Al<sub>2</sub>S<sub>2</sub>Se (Imm2, No. 44) was studied in HSE06, where its calculated bandgap equals 2.2 eV.
Within PBE0+SOC, CdMg<sub>4</sub>S<sub>5</sub> (R3m, No. 160) (on the lattice of Mg4CdSe5) is found to have a calculated bandgap of 3.5 eV.